DFT-HSE06 run on chalcopyrite-type ZnGeP₂ finished: calculated band gap = 1.87 eV [lab value: band gap 2.2 eV (chalcopyrite, 298 K)]
an optimally tuned hybrid with spin-orbit coupling run on Cs2AgVS4 in Fddd finished: calculated band gap = 3.31 eV